[DFT (PBEsol)] IrLa2, (10-10)-oriented film, about 11 Å thick, with Ce for the outermost La: work function = 2.74 eV
[r2SCAN+rVV10] In3Te4 in R-3m, substitutional Rh on the In site (site 2 of 2), 1 in 12: substitution energy = 0.24 eV